First-principles data

Task: estimate the HSE06 result for rhombohedral AlO2Pt (R-3m).
Answer: theoretical band gap 0.00 eV

Task: estimate the r2SCAN result for thortveitite (O7Sc2Si2) (C2/m).
Answer: highest zone-centre line's slope with pressure 5.21 cm⁻¹ per GPa, highest zone-centre line's Grüneisen parameter 0.77, slope with pressure of the highest Raman-active line 5.76 cm⁻¹ per GPa, least Grüneisen parameter of a zone-centre line above 50 cm⁻¹ -2.05, bulk modulus under hydrostatic pressure 171 GPa and highest vibration at Γ, without the longitudinal shift 1159 cm⁻¹